Computed values

G0W0+BSE predicts that Na3SF [Pm-3m] has a 589 nm reflectivity of 8.988 % and a n(589 nm) of 1.856. OFR2 predicts that hexagonal Cd2WNbN4 [#187] has a 589 nm reflectivity of 34.12 %, a n(589 nm) of 3.370, an Im(ñ) at 589 nm of 1.168, a n(193 nm) of 2.345 and an Im(ñ) at 193 nm of 2.466. PBEsol predicts that tetragonal Cu3Sn2Sb [#123] has a 589 nm reflectivity of 79.05 %, an Im(ñ) at 589 nm of 5.238, a n(193 nm) of 0.626 and an Im(ñ) at 193 nm of 2.255. PBEsol predicts that cubic zinc peroxide (ε_[110] = +3%, uniaxial) has a 589 nm reflectivity of 14.07 %, a n(589 nm) of 2.200, an Im(ñ) at 589 nm of 0.000, a n(193 nm) of 2.146 and an Im(ñ) at 193 nm of 0.562. PBEsol predicts that orthorhombic GeSi5C5Sn [#25] has a 589 nm reflectivity of 21.27 %, a n(589 nm) of 2.642, an Im(ñ) at 589 nm of 0.397, a n(193 nm) of 2.434 and an Im(ñ) at 193 nm of 2.501. Measurements on AgAlSe2 (chalcopyrite, I-42d) find a refractive index of 2.47. SOGGA predicts that orthorhombic silver aluminum selenide (AgAlSe2) [#38] has a 589 nm reflectivity of 26.52 %, a n(589 nm) of 3.054, an Im(ñ) at 589 nm of 0.436, a n(193 nm) of 1.859 and an Im(ñ) at 193 nm of 2.050. PBEsol gives ZrIrCuAl [P4/nmm] a 589 nm reflectivity of 47.57 %, a n(589 nm) of 2.669, an Im(ñ) at 589 nm of 2.627, a n(193 nm) of 1.673 and an Im(ñ) at 193 nm of 2.646. PBEsol gives rhombohedral perovskite LaCuO3 (ε_[11-20] = +2%, uniaxial) a 589 nm reflectivity of 44.04 %, a n(589 nm) of 1.379, an Im(ñ) at 589 nm of 2.049, a n(193 nm) of 2.031 and an Im(ñ) at 193 nm of 0.695. TPSS gives RbCd4Bi3 [P4/mmm] a 589 nm reflectivity of 52.85 %, a n(589 nm) of 3.815, an Im(ñ) at 589 nm of 3.030, a n(193 nm) of 0.528 and an Im(ñ) at 193 nm of 1.639. PBEsol predicts that tetragonal Mn2FePtNi2 [#99] has a 589 nm reflectivity of 58.63 %, an Im(ñ) at 589 nm of 3.621, a n(193 nm) of 1.205 and an Im(ñ) at 193 nm of 1.803. r²SCAN+D3(BJ) predicts that trigonal W2MoS2Se2Te2 [#156] ((0001) in-plane biaxial strain of +3%) has a 589 nm reflectivity of 37.72 %, a n(589 nm) of 3.910, an Im(ñ) at 589 nm of 1.002, a n(193 nm) of 1.726 and an Im(ñ) at 193 nm of 1.917. HSE06+BSE gives chalcopyrite-type CuPN2 ([001] axis strained by -2.4%, remaining dimensions unchanged) a 589 nm reflectivity of 17.20 % and a n(589 nm) of 2.417.